Computed values

At the PBEsol level, MgLa2SiO6 (R-3) shows an electron effective mass of 0.95 mₑ. At the LDA level, NaTbO2 (I41/amd) shows a highest spin moment of any atom of 5.883 Bohr magnetons.